Computed values

According to r²SCAN, the (110) surface of chalcopyrite AgAlSe2 [I-42d] (6.4 Å film) has an ionization potential of 6.10 eV.

According to PBE, a (010)-oriented Na2Te surface [Pnma] (9.6 Å slab) has an ionization potential of 4.21 eV.

According to PBE, a (010)-oriented BaNCSCl surface [P2_1/m] (6.9 Å slab) has an ionization potential of 5.25 eV.

At the PBEsol level, a (11-20)-oriented Li3As surface [P6/mmm] (9.0 Å slab) shows an ionization potential of 4.07 eV.

At the PBE0@PBE level, a nanosheet of Sb2Se2Te [R3m] (3 ML) (remark: doubtful: the step to a band edge, which was taken from another method's bands, may not hold here) shows an ionization potential of 5.75 eV.

According to LDA, a nanosheet of 2H-WTe2 (2 ML) has an ionization potential of 4.75 eV.

According to PBEsol, a (11-20)-oriented ordered Hg0.8Zn0.2Se surface [R3m] (6.4 Å slab) has an ionization potential of 5.35 eV.

At the r²SCAN level, a (110)-oriented antifluorite SnMg2 surface [Fm-3m] (14.3 Å slab) shows an ionization potential of 3.86 eV.

At the HSE06 level, a (001)-oriented film of GeO2 (roughly 9 Å in thickness, outermost O sites occupied by S) shows an ionization potential of 7.75 eV.

According to r2SCAN+D3(BJ)-ATM, a sheet of MoSeTe (remark: doubtful) has an ionization potential of 5.14 eV.

At the PBEsol level, a (010)-oriented ordered InP0.5As0.25Sb0.25 surface [Cm] (10.7 Å slab) shows an ionization potential of 4.89 eV.

At the rSCAN level, a (110)-oriented BC8 Si surface (9.3-Å-thick slab passivated with hydrogen) shows an ionization potential of 4.72 eV.